First-principles data

formula & space group & theory & result \\
\hline
Sr3LuFeO6 & R-3c & r2SCAN+U & distance to the next valence band of its spin 0.00 eV \\
KHg2PdBr8 & P-1 & r2SCAN+rVV10 & distance to the next valence band of its spin 0.27 eV \\
Rb3NpF6 & C2 & r²SCAN & distance to the next valence band of its spin 0.12 eV \\
Ra2GdAmO6 & Fm-3m & r²SCAN & distance to the next valence band of its spin 0.05 eV \\
Fr2AgCuF6 & I4/mmm & r²SCAN & distance to the next valence band of its spin 0.14 eV \\
Am(OH)3 & P63/m & r²SCAN & distance to the next valence band of its spin 0.00 eV \\
RbKEu2Bi2 & P4mm & r2SCAN+rVV10 & distance to the next valence band of its spin 0.00 eV; distance to the valence top of the other spin 0.91 eV \\
FeBr3 & P1 & r2SCAN+U+rVV10 & distance to the next valence band of its spin 0.03 eV \\
La2AgF8 & C2/m & r²SCAN & distance to the next valence band of its spin 0.87 eV \\
Sr2CuO2ICl & I4mm & r2SCAN+rVV10 & distance to the next valence band of its spin 0.61 eV \\
Bi2NiScO6 & Pc & r2SCAN+U & distance to the next valence band of its spin 0.08 eV \\
Cs2MnAuS4 & Amm2 & r2SCAN+rVV10 & distance to the next valence band of its spin 0.00 eV \\
Tl2Co(SO4)2·6H2O & P21/c & r2SCAN+U & distance to the next valence band of its spin 0.00 eV; distance to the valence top of the other spin 0.28 eV \\
La5MnOs3O16 & P-1 & r2SCAN+U & distance to the next valence band of its spin 0.00 eV \\
RbNa2PtF8 & P2/m & r²SCAN & distance to the next valence band of its spin 0.00 eV \\
Rb2Cu(SO4)2·6H2O & P21/c & r²SCAN & distance to the next valence band of its spin 0.00 eV; distance to the valence top of the other spin 0.66 eV \\
Gd10S19 & P42/n & r²SCAN & distance to the next valence band of its spin 0.00 eV \\
MgFeF6 & P-1 & r2SCAN+U & distance to the next valence band of its spin 0.57 eV \\
CsCrPuCl6 & C2 & r2SCAN+U+rVV10 & distance to the next valence band of its spin 0.08 eV \\
Cs2Fe2P3O8F7 & Aea2 & r2SCAN+U & distance to the next valence band of its spin 0.03 eV \\
Cs2Mn3S4 & Ibam & r2SCAN+rVV10 & distance to the next valence band of its spin 0.01 eV \\
Ra2SrRhO6 & Fm-3m & r²SCAN & distance to the next valence band of its spin 0.05 eV \\
Ba2CrO3F & P4/nmm & r2SCAN+U & distance to the next valence band of its spin 0.00 eV \\
Fr2TlFeF6 & Fm-3m & r2SCAN+U & distance to the next valence band of its spin 0.44 eV \\